First-principles data

| crystal | symmetry | case | functional | remark | result |
|---|---|---|---|---|---|
| beta-trisilicon tetranitride | - | Fe-for-Si substitution (FeSi), charge q = -2, electron spin 2, symmetry ≈ Cs | DFT-HSE06 | - | integrated spin density summed over all Fe sites 3.58 electrons; integrated spin density summed over all N sites 0.33 electrons; integrated spin density summed over all Si sites 0.09 electrons |
| HfZrO4 | Pc | Fe on Hf's site, polar orthorhombic phase, Hf and Zr in alternate (001) planes, charge -1, spin 5/2, about C1 symmetry | r²SCAN on HSE06 geometries | - | integrated spin density summed over all Fe sites 4.20 electrons; integrated spin density summed over all Hf sites 0.02 electrons; integrated spin density summed over all O sites 0.76 electrons; integrated spin density summed over all Zr sites 0.03 electrons |
| GaN (gallium mononitride) | - | complex of a Fe-for-Ga substitution and an interstitial H atom (Fe_Ga–H_i), spin-5/2 defect with charge +1 in a roughly C_3v configuration | r²SCAN on HSE06 geometries | - | integrated spin density summed over all Fe sites 3.83 electrons; integrated spin density summed over all Ga sites 0.11 electrons; integrated spin density summed over all H sites 0.04 electrons; integrated spin density summed over all N sites 1.01 electrons |
| beta-gallium sesquioxide | - | complex of a Fe-for-Ga substitution and an interstitial H atom (Fe_Ga–H_i), S = 5/2 center of charge +1 and roughly Cs symmetry, on the Ga site coordinated by 6 O at 2.00 Å on average | DFT-HSE06 | - | integrated spin density summed over all Fe sites 4.29 electrons; integrated spin density summed over all Ga sites 0.03 electrons; integrated spin density summed over all H sites 0.00 electrons; integrated spin density summed over all O sites 0.67 electrons |
| monoclinic HfO2 | P21/c | interstitial Fe, charge +3, spin 3/2, about Ci symmetry | PBEsol on HSE06 geometries | - | integrated spin density summed over all Fe sites 2.53 electrons; integrated spin density summed over all Hf sites 0.00 electrons; integrated spin density summed over all O sites 0.47 electrons |
| anatase (titanium(IV) oxide) | - | Fe-for-Ti substitution (FeTi), charge q = +2, electron spin 2, symmetry ≈ Cs | PBEsol on HSE06 geometries | a lower, rearranged state exists | integrated spin density summed over all Fe sites 2.21 electrons; integrated spin density summed over all O sites 1.76 electrons; integrated spin density summed over all Ti sites 0.03 electrons |
| InGaZnO4 (indium gallium zinc oxide) | P2/m | Fe-for-Ga substitution (FeGa), Ga and Zn arranged in rows, 0 charge state, total spin 5/2, symmetry close to Cs | DD-PBE0 on HSE06 geometries | - | integrated spin density summed over all Fe sites 4.25 electrons; integrated spin density summed over all Ga sites 0.01 electrons; integrated spin density summed over all In sites 0.01 electrons; integrated spin density summed over all O sites 0.70 electrons; integrated spin density summed over all Zn sites 0.03 electrons |
| diamond cubic Si | Fd-3m | Fe on Si's site, charge 0, spin 2, about Cs symmetry | r²SCAN on HSE06 geometries | - | integrated spin density summed over all Fe sites 3.38 electrons; integrated spin density summed over all Si sites 0.62 electrons |
| quartz (silicon(IV) oxide) | P3_221 | Fe-for-Si substitution (FeSi), q = 0, S = 2, approximate C2 symmetry | DD-PBE0 on HSE06 geometries | - | integrated spin density summed over all Fe sites 3.70 electrons; integrated spin density summed over all O sites 0.26 electrons; integrated spin density summed over all Si sites 0.04 electrons |
| tetragonal rutile tin(IV) oxide | - | Fe-for-Sn substitution (FeSn), charge +1, spin 3/2, about D2h symmetry | DD-PBE0 on HSE06 geometries | the ground state is unsure | integrated spin density summed over all Fe sites 3.12 electrons; integrated spin density summed over all O sites -0.16 electrons; integrated spin density summed over all Sn sites 0.03 electrons |
| bixbyite diindium trioxide | - | Fe-for-In substitution (FeIn), q = +2, S = 3/2, 6-fold coordinated In site with a mean O–In distance of 2.18 Å, approximate S6 symmetry | DD-PBE0 on HSE06 geometries | - | integrated spin density summed over all Fe sites 3.19 electrons; integrated spin density summed over all In sites 0.05 electrons; integrated spin density summed over all O sites -0.24 electrons |
| monoclinic ZrO2 | P21/c | Fe on Zr's site, charge +1, spin 5/2, about C1 symmetry | PBEsol on HSE06 geometries | not a gapped ground state in this method | integrated spin density summed over all Fe sites 3.23 electrons; integrated spin density summed over all O sites 1.75 electrons; integrated spin density summed over all Zr sites 0.02 electrons |
| sinoite (disilicon dinitride oxide) | - | Fe-for-Si substitution (FeSi), spin-5/2 center with charge -1 and roughly C1 symmetry | r²SCAN on HSE06 geometries | - | integrated spin density summed over all Fe sites 4.03 electrons; integrated spin density summed over all N sites 0.63 electrons; integrated spin density summed over all O sites 0.22 electrons; integrated spin density summed over all Si sites 0.12 electrons |